Formula & System & Functional & Remark & Result \\
\hline
near-interfacial oxygen vacancy in the Al$_2$O$_3$/Al$_{0.25}$Ga$_{0.75}$N(0001) system & 1.7 Å into the amorphous Al2O3 from interface 2, the N face, (000-1), of Al0.25Ga0.75N against Al2O3, at a site bonded to 3 Al & TASK & one site in one model; a metastable level in HSE06; a lower structure may be missing; the same calculation in HSE06 missed its lab check & (+2/+1) charge transition level above the VBM of Al$_{0.25}$Ga$_{0.75}$N 2.90 eV \\
N dangling bond (backed by two Si and one Al) with Se in place of the N near the interface of Si3N4 on the polar faces of Al0.25Ga0.75N & 1.1 Å into the amorphous Si3N4 from interface 1, the metal face, (0001), of Al0.25Ga0.75N against Si3N4 & r2SCAN & one site in one model; one charge is only metastable; the same calculation in HSE06 missed its lab check & (+1/0) charge transition level above the VBM of Al$_{0.25}$Ga$_{0.75}$N 0.55 eV \\